{"compound": "trigonal AlAs₂In₂Sb", "space_group": "P3m1", "system": "Si substituting for Sb, 1 in every 4, with -1.6% equibiaxial strain parallel to (0001) in the ordered crystal's frame", "method": "PBEsol", "remark": "doubtful", "total spin moment per cell [Bohr magnetons]": 0.001, "maximum atom-resolved spin moment [Bohr magnetons]": 0.000}